First-principles data

Within HSE06, BaNi$_{2}$Ga$_{5}$ (No. 71) is found to have a density of states within about 0.2 eV of the Fermi level of 0.261 states/eV per atom.
Ta$_{5}$Pd$_{2}$ (No. 139) (ε_[100] = +2.4%, uniaxial) was studied in r2SCAN, where its volume equals 17.2 Å³/atom.